Calculated properties

SnNiSb in F-43m was studied in HSE06, where its average DOS within approximately ±0.2 eV of the Fermi level equals 0.522 states/eV per atom and its average Fermi velocity equals 7.881 10⁵ m/s.

Within r²SCAN, Mg2CdNi3Zn2 in Immm is found to have an average DOS within approximately ±0.2 eV of the Fermi level of 0.312 states/eV per atom.

Within LAK, ordered W0.25Mo0.75 in Immm (on the lattice of TiMo3) is found to have an average DOS within approximately ±0.2 eV of the Fermi level of 0.482 states/eV per atom and an average Fermi velocity of 7.281 10⁵ m/s.

Within rVV10, PtSeTe in C2/m (+0.75% shear strain between [010] and [001]) is found to have an average DOS within approximately ±0.2 eV of the Fermi level of 0.393 states/eV per atom, an elastic strain energy of 0.190 meV/atom and a shear stress τ of 0.337 GPa.

cubic Laves phase NbCo2 (+3% uniaxial strain along [111], other dimensions held) was studied in r²SCAN-L, where its average DOS within approximately ±0.2 eV of the Fermi level equals 1.663 states/eV per atom, its elastic strain energy equals 12.86 meV/atom and its applied uniaxial stress (σ > 0 for tension) equals 11.27 GPa.

Ca2LaC2 in R-3m was studied in r²SCAN+rVV10, where its average DOS within approximately ±0.2 eV of the Fermi level equals 1.529 states/eV per atom.

TiNb3C2P2 in P3m1 was studied in PBEsol, where its average DOS within approximately ±0.2 eV of the Fermi level equals 0.280 states/eV per atom, its G_Hill equals 154.3 GPa, its VRH-averaged elastic modulus E equals 379.0 GPa, its elastic stiffness constant C11 equals 389.6 GPa, its elastic stiffness constant C12 equals 118.8 GPa and its elastic stiffness constant C13 equals 168.0 GPa.

Within r²SCAN, MoPtNi2 in I-4m2 is found to have an average DOS within approximately ±0.2 eV of the Fermi level of 0.751 states/eV per atom, an average Fermi velocity of 3.190 10⁵ m/s, a Drude ħω_p (rms average over x, y and z) of 4.245 eV, a Drude ħω_p (ab-plane component) of 4.866 eV, a bare c-axis plasma frequency ω_p,c of 2.588 eV and a product of resistivity and electron mean free path, averaged over directions of 9.990 10⁻¹⁶ Ω m².

Within PBEsol, Ta2Ti2VN5 in P-6m2 is found to have an average DOS within approximately ±0.2 eV of the Fermi level of 0.518 states/eV per atom, a G_Hill of 209.9 GPa, a VRH-averaged elastic modulus E of 516.6 GPa, an elastic stiffness constant C11 of 591.5 GPa, an elastic stiffness constant C12 of 190.0 GPa and an elastic stiffness constant C13 of 124.2 GPa.

Within r²SCAN+SOC, Hf2GaSb3 in P-4m2 is found to have an average DOS within approximately ±0.2 eV of the Fermi level of 0.365 states/eV per atom.

Ca2AuMg in P4/mmm (on the lattice of Ca2AuAg) was studied in HSE06, where its average DOS within approximately ±0.2 eV of the Fermi level equals 0.609 states/eV per atom and its average Fermi velocity equals 6.277 10⁵ m/s.

Ca3ZnSn2 in P4/mmm was studied in WC, where its average DOS within approximately ±0.2 eV of the Fermi level equals 0.438 states/eV per atom.

Within PBEsol, TiGaSi in Cmcm (+2.4% biaxial strain in the (001) plane, other dimensions held) is found to have an average DOS within approximately ±0.2 eV of the Fermi level of 0.532 states/eV per atom, an elastic strain energy of 14.24 meV/atom and an avg. in-plane stress (+ = tension) of 6.061 GPa.

Within AM05, inverse Heusler Fe2CoGe is found to have an average DOS within approximately ±0.2 eV of the Fermi level of 0.511 states/eV per atom, an average Fermi velocity of 3.572 10⁵ m/s, a spin polarization around the Fermi energy of 23.09 % and a maximum spin magnetic moment on a single atom of 2.615 Bohr magnetons.

Within r²SCAN-L, TiMoCAs in P-6m2 (on the lattice of TiNbCAs) is found to have an average DOS within approximately ±0.2 eV of the Fermi level of 0.462 states/eV per atom.

RuAuZn2 in P4/mmm was studied in r²SCAN+SOC, where its average DOS within approximately ±0.2 eV of the Fermi level equals 0.363 states/eV per atom and its average Fermi velocity equals 5.532 10⁵ m/s.

Within r²SCAN, TiCo4Ge3 in I4/mmm is found to have an average DOS within approximately ±0.2 eV of the Fermi level of 0.246 states/eV per atom, a spin polarization around the Fermi energy of 72.86 % and a maximum spin magnetic moment on a single atom of 1.082 Bohr magnetons.

Ti2PdN in R-3m was studied in TM, where its average DOS within approximately ±0.2 eV of the Fermi level equals 0.582 states/eV per atom and its average Fermi velocity equals 3.200 10⁵ m/s.

Within HISS+SOC, Sc4As3Te in Cmmm is found to have an average DOS within approximately ±0.2 eV of the Fermi level of 0.214 states/eV per atom.

Within SCAN+rVV10, OsTlOCl4 in C2/m (+2% biaxial strain in the (100) plane) is found to have an average DOS within approximately ±0.2 eV of the Fermi level of 0.481 states/eV per atom.

Within AM05, Nb5In in P4/mmm (+1.2% biaxial strain in the (001) plane) is found to have an average DOS within approximately ±0.2 eV of the Fermi level of 0.754 states/eV per atom, an elastic strain energy of 3.815 meV/atom and an avg. in-plane stress (+ = tension) of 3.157 GPa.

Sc2HfInC in P4/mmm was studied in r²SCAN+rVV10, where its average DOS within approximately ±0.2 eV of the Fermi level equals 0.391 states/eV per atom.

ordered BaHf0.5Ti0.5RhAs2 in C222 (on the lattice of Ba2HfTiRh2P4) was studied in mBEEF, where its average DOS within approximately ±0.2 eV of the Fermi level equals 0.376 states/eV per atom.

Within PBEsol, V3Cu2 in I4/mmm (at 4 GPa) is found to have an average DOS within approximately ±0.2 eV of the Fermi level of 0.718 states/eV per atom.

Within rev-vdW-DF2, VZrCrRu in P4mm (on the lattice of TaZrCrRu) is found to have an average DOS within approximately ±0.2 eV of the Fermi level of 0.792 states/eV per atom, an average Fermi velocity of 3.278 10⁵ m/s, a spin polarization around the Fermi energy of -37.35 % and a maximum spin magnetic moment on a single atom of 1.131 Bohr magnetons.

ScZrZn6 in P-6m2 was studied in HSE06, where its average DOS within approximately ±0.2 eV of the Fermi level equals 0.305 states/eV per atom.

Ca2CuN2 in I4/mmm was studied in HSE06, where its average DOS within approximately ±0.2 eV of the Fermi level equals 0.531 states/eV per atom.

TiNb5Sb2 in P-4m2 was studied in r²SCAN, where its average DOS within approximately ±0.2 eV of the Fermi level equals 0.918 states/eV per atom.

Fe2P-type Pt2Ge was studied in HSE06, where its average DOS within approximately ±0.2 eV of the Fermi level equals 0.157 states/eV per atom.

In8SnPb in C2/m (-0.8% biaxial strain in the (010) plane) was studied in HSE12s, where its average DOS within approximately ±0.2 eV of the Fermi level equals 0.403 states/eV per atom and its avg. in-plane stress (+ = tension) equals -0.422 GPa.

ordered TaCuSiAs0.5P0.5 in P4mm (on the lattice of Zr2Cu2Si2AsP) was studied in r²SCAN, where its average DOS within approximately ±0.2 eV of the Fermi level equals 0.386 states/eV per atom.

HfGe in Pnma was studied in r²SCAN, where its average DOS within approximately ±0.2 eV of the Fermi level equals 0.201 states/eV per atom.